diamond-cubic germanium, (Al_Ge + N_Ge) complex, -2 charge state, lattice parameters fixed at experimental values by r2SCAN meta-GGA (remark: such values missed their lab check; one k-point can split like atoms by about 0.3 eV) => mean initial-state Ge 2p binding energy shift of 2 atoms at 2.5 Å from the defect centre, relative to the pristine crystal 0.00 eV, initial-state Ge 2p core-level binding energy shift relative to the pristine crystal for an atom 2.8 Å from the defect center -0.91 eV, initial-state Ge 2p core-level binding energy shift relative to the pristine crystal for an atom 3.1 Å from the defect center -1.07 eV, mean initial-state Ge 2p binding energy shift of 2 atoms at 3.2 Å from the defect centre, relative to the pristine crystal -0.70 eV, mean initial-state Ge 2p binding energy shift of 2 atoms at 3.8 Å from the defect centre, relative to the pristine crystal -0.47 eV, mean initial-state Ge 2p binding energy shift of 2 atoms at 3.9 Å from the defect centre, relative to the pristine crystal -0.46 eV
zinc-blende Si0.5Ge0.5, S_Si center, ordered alloy, q = 0 by r2SCAN meta-GGA (remark: such values missed their lab check; one k-point can split like atoms by about 0.3 eV) => initial-state ΔE_B(Ge 2p) w.r.t. perfect crystal (avg. of 2 atoms at r = 2.5 Å from defect center, lower-valued of 2 site types at this r) 0.35 eV, initial-state ΔE_B(Ge 2p) w.r.t. perfect crystal (one atom at r = 2.5 Å from defect center, higher-valued of 2 site types at this r) 0.59 eV, initial-state Ge 2p core-level binding energy shift relative to the pristine crystal for an atom 2.6 Å from the defect center 0.34 eV